Calculated properties

Within r²SCAN+D3(BJ), TaZr₂Se₄Te₂ (P3m1, trigonal) is found to have a ΔH_f of -1.15 eV/atom. BaCd₃O₄ (barium cadmium oxide) (Cmmm, orthorhombic) was studied in HSE06 hybrid DFT, where its ΔH_f equals -1.25 eV/atom. NaLiSe (sodium lithium selenide) (P4₂/mmc, tetragonal) was studied in HSE06 hybrid DFT, where its ΔH_f equals -1.22 eV/atom. Within r2SCAN meta-GGA, Al₃Ga₃Sb₄As₂ (P3m1, trigonal) is found to have a ΔH_f of -0.32 eV/atom. the Hf-Au compound HfAu₂ (I4/mmm, tetragonal) was studied in r2SCAN meta-GGA, where its ΔH_f equals -0.60 eV/atom. CsRb₂KS₂ (cesium rubidium potassium sulfide) (P4̄m2, tetragonal) was studied in DFT (PBEsol), where its ΔH_f equals -1.04 eV/atom. Hf₃TaN₄ (hafnium tantalum nitride) (P4/mmm, tetragonal) was studied in DFT (PBEsol), where its ΔH_f equals -1.67 eV/atom. Within WC, Mg2ZrS2O2 (Cm) (remark: doubtful: it includes the strain energy of another functional's geometry) is found to have a ΔH_f of -2.15 eV/atom. Within DFT (PBEsol), ScGaAl₂N₄ (scandium gallium aluminum nitride) (P2/m, monoclinic) is found to have a ΔH_f of -1.23 eV/atom. Within MACE-MPA-0 (machine-learned potential), Cd₄S₂SeTe (Cm, monoclinic) is found to have a ΔH_f of -0.58 eV/atom. Within r2SCAN meta-GGA, Ca₂MgO₃ (calcium magnesium oxide) (P3̄m1, trigonal) is found to have a ΔH_f of -3.09 eV/atom. Within SCAN, GeSi₃C₃Sn (Pmm2, orthorhombic) (remark: doubtful: it includes the strain energy of another functional's geometry) is found to have a ΔH_f of 0.13 eV/atom. ScGa₃Al₄N₈ (scandium gallium aluminum nitride) (P3m1, trigonal) was studied in rSCAN (remark: doubtful: it includes the strain energy of another functional's geometry), where its ΔH_f equals -1.25 eV/atom. Within PET-OMat-S (machine-learned potential), AlGa₃PSb₃ (Cm, monoclinic) is found to have a ΔH_f of -0.19 eV/atom. Within BEEF-vdW, KYIn₂Cl₆ (potassium yttrium indium chloride) (R3, rhombohedral) is found to have a ΔH_f of -1.86 eV/atom. PbMnSeTe (P4mm, tetragonal) was studied in HSE06 hybrid DFT (remark: not the ground state; doubtful: it includes the strain energy of another functional's geometry), where its ΔH_f equals -0.60 eV/atom. Within mBEEF, NKN (R3m, rhombohedral) is found to have a ΔH_f of -2.77 eV/atom. Within DFT (PBEsol), LaNi2Al3 (P6/mmm) is found to have a ΔH_f of -0.58 eV/atom. SrSe₂ (strontium selenide) (I4/mmm, tetragonal) was studied in r2SCAN meta-GGA, where its ΔH_f equals -1.48 eV/atom. Within DFT-LDA, Ba2P2O7 (C2/m) (remark: doubtful: it includes the strain energy of another functional's geometry) is found to have a ΔH_f of -3.04 eV/atom. Within DFT-LDA, YNaSSe (R3m, rhombohedral) is found to have a ΔH_f of -1.86 eV/atom. CaGe₂Zn₂ (I4/mmm, tetragonal) was studied in HSE06 hybrid DFT, where its ΔH_f equals -0.34 eV/atom. the V-Fe compound V₂Fe (Fddd, orthorhombic) was studied in r2SCAN meta-GGA, where its ΔH_f equals 0.15 eV/atom. PbGe₂Si₅ (I4̄2m, tetragonal) was studied in DFT (PBEsol), where its ΔH_f equals 0.15 eV/atom.